Calculated properties

An H atom (of a hydroxyl; nearest O at 0.981 and 1.88 Å; its O has In at 2.16 Å (which has 6 O), In at 2.17 Å (6 O), Zn at 2.25 Å (5 O)) at interstitial H (charge -1; as a hydroxyl; nearest metals Zn at 2.2 Å, In at 2.5 Å, In at 2.7 Å, Ga at 3.3 Å and Ga at 3.3 Å) in amorphous InGaZnO_x (In/Ga/Zn molar ratio 3/1/2) was studied in LAK on r²SCAN geometries (remark: such values missed their lab check, which had only other elements; a learned potential made the glass; the structure isn't a minimum in HSE06; it may ionize in a larger cell; metals trap two of the electrons, and in HSE06 such forms are almost never as stable as charge +1; includes a lasting rearrangement of the glass), where its nuclear quadrupole coupling constant C_Q of ²H equals 0.244 MHz and its η_Q equals 0.09. Within HSE06 on r²SCAN geometries, an H atom (of a hydroxyl; nearest O at 1.006 and 1.62 Å; its O has In at 2.12 Å (which has 4 O), In at 2.41 Å (6 O), In at 2.58 Å (5 O)) at an O vacancy holding two H (charge +2; as one H on metal and a hydroxyl; the missing O was bonded to 2 Ga and 1 Zn; nearest metals Ga at 1.9 Å, Ga at 1.9 Å, Zn at 2.6 Å, In at 3.6 Å and Ga at 3.8 Å) in low-density non-crystalline InGaZnO4 (mass density 5.24 g/cm³) (remark: such values missed their lab check, which had only other elements; a learned potential made the glass) is found to have a nuclear quadrupole coupling constant C_Q of ²H of 0.181 MHz and a η_Q of 0.02. Within LAK on r²SCAN geometries, an H atom (neighbours Zn at 1.61 Å (which has 3 O), Zn at 1.91 Å (4 O); nearest O at 2.67 and 2.73 Å) at an O vacancy holding two H (charge 0; as two H on metals; the missing O was bonded to 2 In and 1 Zn; nearest metals Zn at 1.9 Å, In at 2.0 Å, In at 2.1 Å, In at 3.1 Å and In at 3.4 Å) in amorphous InZnO_x (In/Zn = 1/1) (remark: such values missed their lab check, which had only other elements; a learned potential made the glass; includes a lasting rearrangement of the glass) is found to have a nuclear quadrupole coupling constant C_Q of ²H of 0.052 MHz and a η_Q of 0.52. An H atom (neighbours Zn at 1.63 Å (which has 3 O), In at 1.92 Å (5 O), In at 2.40 Å (5 O); nearest O at 2.30 and 2.65 Å) at interstitial H (charge -1; as H on metal; nearest metals Zn at 1.6 Å, In at 1.9 Å, In at 2.4 Å, In at 3.1 Å and In at 3.2 Å) in amorphous In-Ga-Zn oxide (In:Ga:Zn = 4:2:3) was studied in HSE06 on r²SCAN geometries (remark: such values missed their lab check, which had only other elements; a learned potential made the glass; usually not the lowest form at this charge; includes a lasting rearrangement of the glass), where its nuclear quadrupole coupling constant C_Q of ²H equals 0.077 MHz and its η_Q equals 0.30.